LAK with a full core hole on r2SCAN geometries gives an O atom (neighbours Ga at 1.83 Å (which has 4 O), Zn at 1.92 Å (4 O), Zn at 1.93 Å (4 O)) in a-InGaZnO₄ (cooling rate 3 K/ps) (quenched structure 1, no defects, broadening of 1 eV, energy axis shifted so the ZnO peak matches experiment) (remark: such values missed their lab check; a learned potential made the glass) an O K-edge absorption onset at a cross section of 0.25 Mb of 532.51 eV, a center of gravity of the O K-edge absorption from 528 to 548 eV of 538.45 eV, an energy of the 1st of 2 peaks in the oxygen K-edge X-ray absorption spectrum of 534.9 eV and an O K-edge photoabsorption peak location (no. 2 of 2) of 546.6 eV.